Simulation summary

Formula & Space group & System & Theory & Remark & Result \\
\hline
ReOsB4 & P-6m2 & - & r2SCAN meta-GGA & - & volume 9.0 Å³ per atom \\
SrZnOTe & R3m & - & the Wannier-Mott model (on r2SCAN's masses and permittivity) & by the Wannier-Mott model & calculated binding energy of the exciton that the optical gap counts 0.06 eV \\
Mo2MnB2(211) & P4/mbm & - & r2SCAN meta-GGA & - & surface energy 3.14 J/m² \\
CsSnBi & Imm2 & - & r2SCAN meta-GGA & - & energy of formation -0.38 eV per atom \\
ordered Hf0.5Zr0.5O2 & I-4m2 & temperature: 300 & Boltzmann equation in PET-MAD, on a structure that the potential relaxed and DFT didn't & - & share of the lattice thermal conductivity that is tunnelling between modes at 300 K by the Boltzmann equation in a learned potential 3.25 %; share of the heat-carrying phonons' scattering that is by four-phonon collisions at 300 K by the Boltzmann equation in a learned potential 10.3 %; free path beyond which half of the heat is carried at 300 K by the Boltzmann equation in a learned potential 28.7 nm; lattice thermal conductivity along a at 300 K by the Boltzmann equation in a learned potential 14.41 W/(m K); lattice thermal conductivity along b at 300 K by the Boltzmann equation in a learned potential 14.41 W/(m K); lattice thermal conductivity along c at 300 K by the Boltzmann equation in a learned potential 4.53 W/(m K) \\
NaGdFe2Ti4O12 & P42mc & - & a learned potential, harmonic, on a structure that the potential relaxed and DFT didn't & - & lowest optical phonon at Γ (negative if imaginary) by a learned potential 80 cm⁻¹; highest phonon at Γ without the LO shift by a learned potential 809 cm⁻¹; lowest phonon among the waves that double the cell (negative if imaginary) by a learned potential 71 cm⁻¹; most imaginary phonon (negative, or 0 if there is none) by a learned potential 0 cm⁻¹; top of the phonon spectrum by a learned potential 830 cm⁻¹; mean phonon frequency by a learned potential 354 cm⁻¹ \\
Ca2PtInGaAs3(10-10) & P3m1 & - & r2SCAN+rVV10 & - & surface energy 0.78 J/m² \\
NaTlBi4 & Pmmm & - & r2SCAN meta-GGA & - & ratio of the second-greatest to the greatest of the three principal plasma energies 0.59; share of sunlight that a flat surface absorbs 26 %; transmittance of daylight through a film 10 nm thick 24 %; plasmonic quality −ε1/ε2 at 633 nm 0.81; reflectance at 633 nm 71 %; contrast of the reflectance between polarisations at 633 nm 28 points \\
Mg7NiO8 & R-3m & temperature: 300 & Boltzmann equation in PET-OMat, on a structure that the potential relaxed and DFT didn't & - & mean width of the phonons, as a share of their frequency, at 300 K by the Boltzmann equation in a learned potential 1.01 %; share of the heat-carrying phonons' scattering that is by four-phonon collisions at 300 K by the Boltzmann equation in a learned potential 10.2 %; free path beyond which half of the heat is carried at 300 K by the Boltzmann equation in a learned potential 13.5 nm \\
Pb4Sn2Ta2O13 & C2221 & - & r2SCAN meta-GGA & - & density 9.02 g/cm³; energy above competing phases -21 meV/atom; cohesive energy 5.49 eV/atom \\
La3BeTiS7 & P63 & - & HSE06, on the structure from r2SCAN, of the electrons alone, at long wavelengths & - & refractive index in HSE06 2.548; birefringence in HSE06 0.083 \\
Cu12Si5O16 & I23 & - & r2SCAN with independent particles and HSE06's gap, at long wavelengths & - & long-wave birefringence by independent particles 0.000; long-wave refractive index by independent particles 1.72 \\
LuHfAu4 & P4/mmm & - & r2SCAN meta-GGA & - & energy of formation -0.77 eV per atom \\
Rb2AgAlSb2 & Ibam & - & r2SCAN+rVV10 & - & volume 34.3 Å³ per atom \\
trirutile Ta2VO6 & - & - & r2SCAN+U & - & shear modulus 93 GPa; Young's modulus 243 GPa \\
C15 ZrV2 & Fd-3m & (110) surface & GGA-PBEsol & - & work function 3.80 eV \\